Computed values

An O atom (bonded to 3 In and 1 Zn; 2.70 Å from the defect) at interstitial H (charge +1; as a hydroxyl; nearest metals Zn at 2.4 Å, Zn at 2.5 Å, In at 2.6 Å, In at 2.8 Å and Ga at 3.3 Å) in amorphous InGaZnO$_{4}$ quenched at 3 K/ps was studied in DFT-r2SCAN (remark: not checked against measurements; a learned potential made the glass; without the cell's charged background, about 0.2 eV higher per unit of positive charge; with the core hole its sign may differ), where its initial-state O 1s binding energy relative to the average for oxygen in the defect-free film equals 0.68 eV and its initial-state O 1s core-level shift (CLS) from the same atom's binding energy in the pristine structure equals 0.07 eV.